{"formula": "aqueous cleavage of the Si-O bond of Si-OH at a bridgehead of the cage Si(OSiH2O)3SiH (a cluster model of SiO2) by water", "case": "associative mechanism in pure water, 3 extra explicit H2O, alternative to the lowest-energy path found", "xc": "ωB97M-V/SMD//B3LYP-D4", "remark": "this method missed its lab check", "ΔG‡(25 °C, largest rise from reactants or any earlier minimum) [kJ mol⁻¹]": 85.9}
{"formula": "3C-carborundum", "case": "substitutional bromine impurity at the carbon site, q = +1", "xc": "DFT-r2SCAN", "off-center displacement of Br [angstrom]": 0.00}
{"formula": "HfO2", "sg": "Pca21", "case": "W on Hf's site, net spin 0 μB at charge +2 and 1 μB at charge +1", "xc": "DD-r2SCAN", "remark": "from an extrapolated curve; such barriers missed their lab check, and real ones can be far lower", "electron capture barrier Eb (classical, CCD, initial charge state q = +2) [eV]": 1.89}
{"formula": "gaseous In2(C6H12NO)2(Me)4 in the saturated vapor over solid In2(C6H12NO)2(Me)4 (C6H12NO has SMILES CC([O-])=NC(C)(C)C)", "case": "molecular crystal, space group P-1, hypothetical packing copied from the Al analogue", "xc": "PBE0-D4//rev-vdW-DF2", "remark": "the same calculation in rev-vdW-DF2 missed its lab check on differences between like compounds; melting and decomposition are ignored; this method overstates metal-organics' vapor pressures, on average over tenfold", "gas-phase mole fraction at the 1 Torr saturation temperature": 0.63}
{"formula": "amorphous Ga-Zn oxide (Ga:Zn = 1:5)", "case": "Zn atom (bonded to 4 O; 3.39 Å from the defect) at an O vacancy (charge +2; the missing O was bonded to 4 Zn; nearest metals Zn at 2.1 Å, Zn at 2.4 Å, Zn at 2.5 Å, Zn at 2.5 Å and Zn at 3.0 Å)", "xc": "DFT-r2SCAN", "remark": "such values missed their lab check; a learned potential made the glass", "nuclear quadrupole coupling constant C_Q of ⁶⁷Zn [MHz]": 34.1, "η (EFG)": 0.45}
{"formula": "rutile germanium(IV) oxide", "sg": "P4₂/mnm", "case": "substitutional nitrogen impurity at the oxygen site, net magnetization 0 μB (q = +5), 1 μB (q = +4), metastable geometry for q = +5", "xc": "DFT-r2SCAN", "remark": "it has rearranged away from the named sites; the same atoms are lower as another defect; an unsure charge correction; one charge would lose its carrier to a band", "total mass-weighted distortion ΔQ (+5/+4) [amu^½ Å]": 2.61, "maximum displacement of any atom between the q = +5 and q = +4 geometries [angstrom]": 0.27}
{"formula": "oxygen vacancy in a Ti₃AlC(001)/m-HfO₂(001)/Ti₃AlC(001) electrode stack", "case": "in monoclinic HfO₂, 6.7 Å from the outermost electrode layer at interface 2, site with 4 Hf nearest neighbours, areal density 7.5×10¹³ cm⁻²", "xc": "LAK", "remark": "one site in one model; far spins add noise; not checked against measurements", "E_f at the electrode's EF (O₂ molecule reference) [eV]": 6.64, "energy cost of moving oxygen from this site to an interstitial site deep in the electrode (negative when favourable) [eV]": 2.80, "ΔE_scav for O from this site into a C vacancy already present in the electrode (< 0 favourable) [eV]": 1.48, "O transfer energy from this site to the nearer interface (negative = favourable) [eV]": 1.41}
{"formula": "elemental rhodium", "sg": "Fm3̄m", "case": "randomly distributed substitutional Ag on Rh sites, concentration of 5.8 per 100 host sites", "xc": "DFT-PBEsol", "typical nearest-neighbour Ag–Ag separation [angstrom]": 3.41, "typical shortest Ag–Rh distance for each Ag atom [angstrom]": 2.70, "typical nearest-neighbour Rh–Rh separation [angstrom]": 2.64}
{"formula": "a bilayer of WSiGeN4 (N-Si-N-W-N-Ge-N from the bottom) on WSiGeN4 (N-Ge-N-W-N-Si-N from the bottom) with its upper layer shifted 7/12 of the cell's long diagonal from AbBcBbA AcCbCcA stacking", "case": "sites lettered from the bottom, anions in capitals, AbBcBbA BaAcAaB is at 1/3", "xc": "r2SCAN+rVV10", "remark": "not checked against measurements", "stacking energy relative to AbBcBbA BaAcAaB [meV per unit cell]": 50.53, "perpendicular distance between facing atomic planes of neighbouring layers [angstrom]": 3.142}
{"formula": "vitreous Ga₂O₃", "case": "reaction Ga-O + H2 → Ga-H + H-O of one molecule with one Ga-O bond, in the pre-reaction complex at one representative 1.92 Å Ga–O bond, attacked Ga coordinated by 5 O, leaving O by 3 Ga at 113° and 115° to that bond", "xc": "r2SCAN+rVV10", "remark": "a learned potential made the glass", "internuclear distance r between the attacked gallium and the leaving oxygen [angstrom]": 1.92, "internuclear distance r between the target gallium and the molecule's hydrogen atom that attacks it [angstrom]": 3.52, "distance between the attacking H of the molecule and the transferred H [angstrom]": 0.75, "internuclear distance r from the migrating H to the leaving-group O [angstrom]": 2.93}
{"formula": "a-InGaZnO₄ (6.9 OH/nm²)", "case": "O atom (in C4H11O3Si; bonded to C and Si; accepting an H bond from O) of the adsorbed product of the step O-Si(OEt)3* + H2O → O-Si(OH)(OEt)2* + EtOH (earlier: Si(OEt)4 binds at O-H and loses OEt as EtOH), adsorbed at an areal density of 0.86/nm²", "xc": "HSE06 ΔSCF on r2SCAN+rVV10 geometries", "remark": "not checked against measurements; one small patch, and a learned potential made the glass; the surface is metastable, as it has a lower form; the product may have lower forms", "O 1s BE shift from O bonded to C and Si in TEOS vapor [eV]": -0.80}
{"formula": "gaseous InH3(NH3)", "case": "name: amminetrihydridoindium", "xc": "binary-encounter-Bethe (BEB) theory on G0W0 levels//ωB97X-D3(BJ)", "remark": "not checked against measurements", "electron collisional ionisation rate coefficient in a Maxwellian plasma with kT_e = 2 eV [m³/s]": 3.8e-16, "electron collisional ionisation rate coefficient in a Maxwellian plasma with kT_e = 3 eV [m³/s]": 2.7e-15, "electron collisional ionisation rate coefficient in a Maxwellian plasma with kT_e = 5 eV [m³/s]": 1.5e-14, "electron collisional ionisation rate coefficient in a Maxwellian plasma with kT_e = 10 eV [m³/s]": 7.1e-14}
{"formula": "cassiterite (tin(IV) oxide)", "case": "substitutional bismuth impurity at the tin site, M_tot = 0 μ_B at q = +1, M_tot = 1 μ_B at q = 0", "xc": "DFT-HSE06", "remark": "from an extrapolated curve; such barriers missed their lab check, and real ones can be far lower", "electron capture barrier Eb (classical, CCD, initial charge state q = +1) [eV]": 0.04, "Eb (Marcus), electron capture, q = +1 [eV]": 0.05, "Eb (Marcus), hole capture, q = 0 [eV]": 0.60}
{"formula": "reaction Co(tmeda)Cl2* → Co(CH3N(CH2)CH2CH2N(CH3)CH3)Cl2* + H* on Co/Si-terminated CoSi2(110)", "case": "tmeda: tetramethylethylenediamine", "xc": "harmonic transition-state theory on rev-vdW-DF2", "remark": "this method missed its lab check on barriers", "base-10 logarithm of the forward reaction rate constant in s⁻¹ at 200 °C": 1.2, "base-10 logarithm of the forward reaction rate constant in s⁻¹ at 300 °C": 3.2, "base-10 logarithm of the forward reaction rate constant in s⁻¹ at 400 °C": 4.6, "log10 of the backward rate constant in site⁻¹ s⁻¹ at 300 °C and unit coverages": -1.1, "log₁₀ of the surface reaction probability per collision from the gas phase at 300 °C": 0.0}
{"formula": "the reaction Mo((CH3)3CN)2(N(CH3)2)2* → Mo(CH3C(CH2)(CH3)N)((CH3)3CN)(N(CH3)2)2* + H* on Mo(110) precovered with 9.1 CO per nm²", "case": "1.75 nm² cell", "xc": "harmonic transition-state theory on RPBE//rev-vdW-DF2", "remark": "the barrier may be far too high, as the path may not begin at the reactant's lowest pose; may be too fast, as any rise to the separated fragments isn't counted; the reactant is unbound in this method, so this means little", "base-10 logarithm of the forward reaction rate constant in s⁻¹ at 200 °C": 1.7, "base-10 logarithm of the forward reaction rate constant in s⁻¹ at 300 °C": 3.9, "base-10 logarithm of the forward reaction rate constant in s⁻¹ at 400 °C": 5.6}
{"formula": "sinoite (disilicon dinitride oxide)", "case": "substitutional aluminum impurity at the silicon site next to a substitutional boron impurity at the silicon site, charge 0, spin 1, about C1 symmetry, nucleus: O with 1 B at 1.44 Å and 1 Si at 1.63 Å, 2.42 Å from the atom with the most spin", "xc": "r2SCAN on HSE06 geometries", "oxygen-17 quadrupole coupling constant (QCC) [MHz]": -6.30, "net unpaired spin inside the atomic Voronoi polyhedron [electrons]": 0.083}
{"formula": "2×1-reconstructed (100) face of germanium with each row consisting of identically oriented OH–Ge–Ge–H dimers", "case": "band of the N-C stretch of CH2 bonded to C and N (mixed with the C-C stretch of CH3 bonded to C; rock of CH3 bonded to C; 2 modes per cell) at the reacting site after the step O-H* + Hf(NEtMe)4 → O-Hf(NEtMe)3* + HNEtMe, 1.3 nm² supercell", "xc": "rev-vdW-DF2", "remark": "not checked against measurements; the product may have lower forms", "infrared intensity per cell for polarization perpendicular to the surface [km/mol]": 2.6}
{"formula": "amorphous gallium-zinc oxide (1:1 Ga:Zn)", "case": "O atom (bonded to 2 Ga and 1 Zn; 2.80 Å from the defect) at an O vacancy holding two H (charge 0; as two H on metals; the missing O was bonded to 1 Ga and 2 Zn; nearest metals Ga at 1.8 Å, Zn at 2.0 Å, Zn at 2.1 Å, Zn at 2.8 Å and Zn at 3.7 Å)", "xc": "HSE06 on r2SCAN geometries", "remark": "such values missed their lab check; a learned potential made the glass", "NQCC C_Q for ¹⁷O [MHz]": 4.53}
{"formula": "monoclinic zirconium(IV) oxide", "case": "substitutional chromium impurity at the zirconium site, charge 0, spin 1, about C1 symmetry, nucleus: Cr with 6 O at 1.79 to 2.33 Å, part of the defect and with the most spin", "xc": "DFT-HSE06", "net unpaired spin inside the atomic Voronoi polyhedron [electrons]": 2.062, "s-projected spin magnetization within the atom's PAW sphere [electrons]": 0.020, "site-projected net spin of p character (PAW sphere) [electrons]": 0.017, "d-projected spin magnetization within the atom's PAW sphere [electrons]": 2.034}
{"formula": "(0001)-oriented GaN with NH₂ (θ = 0.75) and NH₃ (θ = 0.25) preadsorbed on separate top Ga atoms, plus HF adsorbed at an areal density of 7.6 × 10¹⁴ cm⁻²", "case": "reaction HF(g) → HF(surface, split or whole), surface unit cell of 1.05 nm²", "xc": "RPA@PBEsol//r2SCAN+rVV10", "remark": "not checked against measurements; the polar slab has an unscreened field", "coverage-averaged reaction energy, 0 → this coverage [eV]": -1.22}
{"formula": "the gas-phase abstraction Cu(dmap)2 + OH → Cu(CH3N(CH2)CH2CH(CH3)O)(dmap) + H2O", "case": "dmap: 1-dimethylamino-2-propoxide", "xc": "transition-state theory with Eckart tunneling on PBE0-D3(BJ)//ωB97X-D3(BJ)", "remark": "not checked against measurements; spin-contaminated; overstated, as the saddle lies below the reactants", "log10 k at 100 °C (high-pressure limit, k in cm³ molecule⁻¹ s⁻¹)": -10.3, "log10 k at 200 °C (high-pressure limit, k in cm³ molecule⁻¹ s⁻¹)": -11.0, "log10 k at 300 °C (high-pressure limit, k in cm³ molecule⁻¹ s⁻¹)": -11.5, "log10 k at 400 °C (high-pressure limit, k in cm³ molecule⁻¹ s⁻¹)": -11.9}
{"formula": "hydroxylated (0001) surface of wurtzite ZnO with 5.6 bridging OH groups per nm²", "case": "C atom (in C2H5O; bonded to 3 H and C) of the adsorbed product of the step OH* + EtOH → OEt* + H2O, adsorbed at an areal density of 0.92/nm²", "xc": "HSE06 ΔSCF on r2SCAN+rVV10 geometries", "remark": "the slab has an unscreened polarization field; the slab's own field lowers the top's lines by roughly 0.2 eV against the substrate's; the product may have lower forms", "C 1s binding energy (referenced to the vacuum level of the adsorbate-free surface, calibrated to one measured line) [eV]": 288.93}
{"formula": "Ce-alloyed polar Pca2₁ HfO₂ with Ce on 12.5% of cation sites", "case": "coherent with the (111) plane of the polar phase at -2% biaxial strain, in its own most stable orientation, one SQS supercell (Hf₂₈Ce₄O₆₄)", "xc": "r2SCAN+rVV10", "effective coordination number (ECN) of Ce": 6.8, "mean Ce bond length [angstrom]": 2.256, "effective coordination number (ECN) of Hf": 6.8, "mean Hf bond length [angstrom]": 2.122, "effective coordination number (ECN) of O": 3.4, "mean O bond length [angstrom]": 2.133}
{"formula": "OH-terminated α-cristobalite SiO₂(101) with 4.9 single Si-OH groups per nm²", "case": "band of the bend of OH bonded to Hf (the lower in wavenumber of 2 such; one mode per cell) at the reacting site after the step O-Hf(C5H5)(OH)2* + H2O → O-Hf(OH)3* + CpH (earlier: HfCp(NMe2)3 binds at O-H and loses NMe2 as HNMe2, then H2O replaces the grafted group's NMe2 with OH, releasing HNMe2 (twice)), 1.6 nm² supercell", "xc": "rev-vdW-DF2", "remark": "not checked against measurements; the product may have lower forms", "infrared intensity per cell for polarization perpendicular to the surface [km/mol]": 13}